With r2SCAN, we obtain for BiHfTaO6 in P312, trigonal a net spin moment of 0.00 μB per atom.
Calculations on Be3SiPS2Cl3 in I212121, orthorhombic with r2SCAN+rVV10 yield a bulk modulus B0 of 41 GPa.
Calculations on the (0001) face of Hf2Be3Bi in R-3m, rhombohedral with r2SCAN+rVV10 yield a work function Φ of 4.93 eV.
Calculations on Sr3Cd2As2Se2 in R-3m with HSE06 yield a computed minimum direct band gap of 1.61 eV and a computed E_gap with SO coupling of 1.47 eV.